Crystal & Space group & Functional & Volume in a learned potential, at its own relaxed structure [Å³ per atom] & Formation energy in a learned potential, at its own relaxed structures [eV per atom] & Energy above rivals in a learned potential, at its own relaxed structures [meV per atom] & experimental value \\
\hline
MoMn5FeB2 & Pmmn & the learned potential PET-OMATPES, at its own relaxed structure and not DFT's & 11.35 & -0.170 & 89 & - \\
HfPtGa & P63mc & the learned potential PET-MAD, at its own relaxed structure and not DFT's & 18.78 & -0.943 & 104 & - \\
Th2V2Fe15 & R-3m & the learned potential PET-OMATPES, at its own relaxed structure and not DFT's & 14.22 & -0.012 & 29 & - \\
Hf$_2$Re$_3$V & #194 & the learned potential PET-OMATPES, at its own relaxed structure and not DFT's & 16.89 & -0.496 & -33 & - \\
Tl6ThI10 & P-1 & the learned potential PET-MAD, at its own relaxed structure and not DFT's & 50.11 & -0.965 & 20 & - \\
N$_4$Ti$_3$ & #139 & the learned potential PET-MAD, at its own relaxed structure and not DFT's & 10.30 & -1.510 & 175 & - \\
Co2FeTaO6 & R3 & the learned potential PET-OMATPES, at its own relaxed structure and not DFT's & 10.57 & -1.908 & 60 & - \\
Ni8Ru6Be15 & Fm-3m & the learned potential PET-OMATPES, at its own relaxed structure and not DFT's & 9.38 & -0.328 & 102 & - \\
BeScBO4 & I-4 & the learned potential PET-MAD, at its own relaxed structure and not DFT's & 9.35 & -3.069 & 131 & - \\
Cl$_4$Mo$_3$N$_4$S$_7$ & #1 & the learned potential PET-MAD, at its own relaxed structure and not DFT's & 25.68 & -0.591 & 73 & - \\
Cr$_2$S$_3$ & #60 & the learned potential PET-OMATPES, at its own relaxed structure and not DFT's & 16.68 & -1.072 & 45 & Cr2S3 (phase not stated): formation enthalpy = -110 kcal/mol (298 K) \\
CsF$_6$Pb$_2$ & #99 & the learned potential PET-MAD, at its own relaxed structure and not DFT's & 23.21 & -2.541 & 89 & - \\